compound	symmetry	system	method	result
Tl2GeCl2F4	C2/m, No. 12	-	r2SCAN+rVV10	electron DOS effective mass 1.0 mₑ; effective conduction band density of states (300 K) 2.5e+19 cm^-3; E_CB2 − E_CB1 1.03 eV; effective mass (holes) 1.5 mₑ; mdh* 3.6 mₑ; Nv at room temperature 1.7e+20 cm^-3
Ra3Zr2S7	I4/mmm, No. 139	-	r2SCAN+rVV10	E above hull 0.0 meV/atom; cohesive energy Ec 5.39 eV per atom; density 5.47 g/cm³; E_form (SOC) -2.179 eV per atom
Hf2Rh2In	P4/mbm, No. 127	-	DFT (r2SCAN)	formation energy per atom -0.8 eV per atom
AgBi2F11	Ibam, No. 72	-	DFT (r2SCAN)	solar absorptance αs (opaque) 82 %; visible transmittance T_vis at a film thickness of 10 nm 70 %; spectral extent of optical hyperbolicity 0.00 eV; average interband dielectric loss factor ε″ over the 800–2500 nm band 3.8
Cs3Mo2O7Br	P63/mmc, No. 194	-	DFT (r2SCAN)	abs(CQ) for Br 10.1 MHz; highest-frequency Br NQR line 5.03 MHz
La3Ge2Si2	C2/m	-	DFT (r2SCAN)	⟨q_Bader⟩(La) 1.37 e; ⟨q_Bader⟩(Ge) -1.32 e; ⟨q_Bader⟩(Si) -0.74 e
CsMg2In2Cl7	R32, No. 155	-	r2SCAN+rVV10	formation energy per atom -1.8 eV per atom
Ti6InSb2	P-62m, No. 189	-	DFT (r2SCAN)	perceptual lightness L* 75; CIELAB red-green coordinate a* 2; colour coordinate b* -3; C* 4
FrAuNpTe3	Cmcm	-	r2SCAN+rVV10 shifted to the HSE06 gap	RI at 589 nm (along a) 3.31; RI at 589 nm (along b) 2.74; refractive index along the c axis at 589 nm 3.03
Ac2SnCl2	P-3m1, No. 164	119Sn Mössbauer effect	r2SCAN+rVV10	tin isomer shift referenced to SnO2 or CaSnO3 1.83 mm/s; Sn quadrupole splitting 0.00 mm/s; electric field gradient Vzz at Sn -0.038 ×10²¹ V/m²; EFG asymmetry parameter η at the Sn site 0.00
La6Rh2IrN	R3, No. 146	-	DFT (r2SCAN)	product of resistivity and electron mean free path along the least favourable axis 229 ×10⁻¹⁶ Ω m²
Ag3BiF7	Cm, No. 8	-	DFT (r2SCAN)	elastic stiffness C44 11.7 GPa; elastic stiffness C55 15.0 GPa; elastic stiffness C66 11.1 GPa; elastic stiffness C15 -17.2 GPa; elastic stiffness C25 -7.8 GPa; elastic stiffness C35 -13.0 GPa
MnRhSe4	P2/m, No. 10	-	r2SCAN+rVV10	net magnetic moment μ 0.0 μ_B/atom
Ba2LaAg6	P6/mmm, No. 191	-	DFT (r2SCAN)	elastic stiffness C11 75.7 GPa; elastic stiffness C12 49.7 GPa; elastic stiffness C13 30.9 GPa; elastic stiffness C33 40.4 GPa; elastic stiffness C44 16.0 GPa
MgZn2O3	Cc, No. 9	-	DFT (r2SCAN)	m* of holes at 5° from the normal to (001) 1.4 mₑ; mh* (∥ b) 3.2 mₑ; hole effective mass mh* at 5° from [100] 3.2 mₑ
Ba8Rh3Se	R-3m	-	r2SCAN+rVV10	average Bader volume of Ba 43.1 Å3; average Bader volume of Rh 42.1 Å3; average Bader volume of Se 41.5 Å3
ordered MgIn0.5Ga4.5	P4/mmm, No. 123	-	DFT (r2SCAN)	interband ε2 at 3 eV 5.9; interband ε2 at 5 eV 1.5
YMgInSn	Pmmm, No. 47	-	DFT (r2SCAN)	formation energy per atom -0.5 eV per atom
W6Mo	R-3, No. 148	-	DFT (r2SCAN)	average interband dielectric loss factor ε″ over the 800–2500 nm band 22
LaYMg2Ag4	R-3m, No. 166	-	DFT (r2SCAN)	DOS(EF) 0.75 per eV per atom
C12H18O2	P-1, No. 2	-	r2SCAN+rVV10 shifted to the HSE06 gap	refractive index extrapolated to infinite wavelength 1.63; optical permittivity ε_opt 2.67; refractive index n (λ = 589 nm) 1.65; double refraction at long wavelengths 0.073; Δn at 589 nm 0.077; νd 63
ZrNiGa2	Cmcm, No. 63	-	DFT (r2SCAN)	real part of the dielectric function at 633 nm 3.2; ε″(633 nm) 19
Sr2Ca3Ag2	C2/m	-	DFT (r2SCAN)	volume 36 Å3/atom
Be2CoF6	C2/c, No. 15	-	hybrid DFT (HSE06)	computed band gap Eg 5.3 eV